Calculated properties

When WFeB2 [Pnma] (+1% uniaxial strain along [001]) is calculated with r²SCAN, the a-axis lattice constant is 5.209 Å, the unit cell dimension b is 3.175 Å, the c-axis length is 8.877 Å, the volumetric mass density is 11.82 g/cm3, the mean nearest-neighbour (NN) spacing is 1.975 Å and the distance from iron to the closest atom in its first coordination shell is 2.016 Å.
When As2Te3 (C2/m) is measured, the band gap is 1.0 eV (298 K). We ran rev-vdW-DF2 on rhombohedral As2Te3 (remark: doubtful: the gap is so narrow that the bands may be crossed or inverted) and found that its computed E_gap is 0.05 eV.
When Lu3CuO6 [P-1] (-1.5% uniaxial strain along [010]) is calculated with r²SCAN, the electron effective mass is 1.65 m₀.
We ran r²SCAN on K2NiF4-type La2NiO4 (+2% biaxial strain in the (001) plane) and found that its total magnetic moment per atom is 0.29 μB/atom.
When Sr2CoH5 [I4mm] is calculated with RPA@r2SCAN, the heat of formation is -0.48 eV per atom.
We ran r2SCAN+rVV10 on MoSn2 [Fddd] and found that its mean atomic volume is 20.6 Å^3/atom.
We ran GGA-PBEsol on TiGeO4 [I-4m2] and found that its computed E_gap is 2.48 eV.
When Sr2Fe2OSe2F2 [I4/mmm] (no spin) is calculated with BEEF-vdW (remark: doubtful: it includes the strain energy of another functional's geometry), the ΔE relative to the FM-initialized calculation is 942.5 meV per Fe atom.
When Cd2Mg4S5Se [P3m1] is calculated with GGA-PBEsol, the electron effective mass is 0.21 m₀.
We ran rev-vdW-DF2 on Lu2Se3 [R-3m] and found that its computed minimum direct band gap is 2.085 eV.
We ran GGA-PBEsol on Zr5Pt4Au [P4/mmm] and found that its heat of formation is -0.85 eV per atom.
We ran GGA-PBEsol on La2Mn2Al2C [C2/m] (spins alternating (010) planes) and found that its DOS within ~0.4 eV of EF is 0.956 states/eV per atom, its maximum local spin moment is 1.664 Bohr magnetons and its energy relative to the FM-initialized state is 23.60 meV per Mn atom.
When Rh7Zn [Fm-3m] is calculated with N12, the DOS within ~0.2 eV of EF is 1.230 states/eV per atom, the G_Hill is 126.5 GPa, the E_VRH is 324.6 GPa, the elastic stiffness constant C11 is 365.2 GPa, the elastic stiffness constant C12 is 190.9 GPa and the elastic stiffness constant C44 is 162.5 GPa.
When CuNbS3 [R-3] is calculated with r²SCAN, the mean atomic volume is 18.1 Å^3/atom.
We ran PET-OMAD-S (machine-learned potential) on Li2CaAg2Bi2 [R-3m] and found that its elastic stiffness constant C44 is 13.96 GPa, its Voigt-Reuss-Hill Poisson ratio ν_VRH is 0.292, its vL (polycrystal) is 3.024 km s⁻¹, its polycrystalline transverse sound velocity is 1.640 km s⁻¹ and its Debye temperature from elastic constants is 193.2 K.
Measurements on TiAl3 (phase not stated) find a band gap of 0 eV (metallic, no gap). We ran HSE on D022 TiAl3 and found that its computed E_gap is 0.00 eV.